Computed values

Crystal; Case; Functional; Remark; Quadrupole coupling constant C_Q of ¹¹⁵In [MHz]
amorphous InGaZnO4 of low density (5.24 g/cm³); In atom (bonded to 5 O at 2.08 to 2.16 Å), defect-free, quenched sample 4; HSE06 on r2SCAN geometries; "such values missed their lab check, which had only other elements; a learned potential made the glass"; 120